First-principles data

[HSE06 ΔSCF on r2SCAN+rVV10 geometries] surface-fluorinated monoclinic HfO2(001) bearing 7.6 bridging fluorine atoms per square nanometer, surface Hf atom (bonded to 4 O and 2 F, and to F of the adsorbate; 1.1 Å below the adsorbate-free surface's top heavy atom) beside intact adsorbed CF4, surface concentration Γ = 0.95 nm⁻² (remark: its lab check passed, but had no case like this; one of several forms of this termination; the surface is metastable, as it has a lower form; its calibration, in a metal, may not carry over; less sure for a transition metal in a compound): core-level Hf 4f7/2 binding energy (from the vacuum level of the adsorbate-free surface, calibrated to one measured line) = 22.83 eV